{"compound": "rhombohedral NaAgF2", "space_group": "R-3m, No. 166", "system": "magnesium replacing sodium, substitution level 1/7", "method": "LDA", "calculated widest band gap in the vicinity of the Fermi level [eV]": 1.654, "calculated highest occupied to lowest unoccupied eigenvalue gap [eV]": 0.000}
{"compound": "In5Sn2Bi5", "space_group": "C2/m", "system": "Mg substituting for Bi (12-fold site), 1 in 15", "method": "BEEF-vdW", "mean density of states in a window of roughly ±0.4 eV centred on EF [states/eV per atom]": 0.511}